DFT results

## isolated slab with 5 metal-atom layers built from bulk ferroelectric Pca21 HfO2 in the (111) orientation, polar c axis, coverage of 1 NH3 per 45 Å² on each face
r2SCAN+rVV10 results
remark: not checked against measurements
average bond length of 4-fold coordinated O at the negative polar surface: 2.19 Å
mean net atomic charge from Bader analysis for oxygen bonded to 4 cations on the face at the negative end of the polarisation: -1.33 e

## t-Hf0.5Zr0.5O2 (101) slab in vacuum (P42/nmc, 5 cation layers), indices based on a 3.6 × 3.6 × 5.2 Å unit cell, layered Hf/Zr ordering, 4 adsorbed HF per face, 45 Å² surface cell
r2SCAN+rVV10 results
remark: not checked against measurements; it may have no barrier to the lower form; sensitive to the arrangement of H; only metastable
avg. O bond length (O CN = 4, lower-E_vac side): 2.23 Å
mean Bader (AIM) charge per O atom bonded to 4 cations at the face whose vacuum level lies lower: -1.33 e
⟨d(H2O–cation)⟩ for H2O bound to 1 cation (lower-vacuum-level surface): 2.38 Å
average Bader charge q(H2O) at sites with 1 nearest-neighbour cation on the face of lower vacuum level: 0.04 e

## M-phase (P21/c) ZrO2 (100) film with 6 layers of metal ions and vacuum on both sides, 1 O removed per 28 Å² of each surface, with 2 F added in place of each
r2SCAN+rVV10 results
remark: not checked against measurements
⟨M–O⟩ bond length of 4-coordinated surface O atoms: 2.22 Å
Bader partial charge averaged over surface oxygen atoms bridging 4 cations: -1.37 e

## a free-standing (110) film of 3 cation layers cut from rock salt (Fm-3m) ZnO, bare
r2SCAN+rVV10 results
remark: not checked against measurements; it may have no barrier to the lower form; only metastable
⟨M–O⟩ bond length of 4-coordinated surface O atoms: 2.11 Å
Bader partial charge averaged over surface oxygen atoms bridging 4 cations: -1.22 e